Calculated properties

Compound & Space group & Theory & Result \\
\hline
AlO3Sb & R3m, no. 160 & HSE06+BSE & median energy of optical transitions 6.618 eV \\
MoSi2Ti2 & P4/mbm, no. 127 & HSE06 & N(E) within ~0.2 eV of EF 0.279 states/eV per atom \\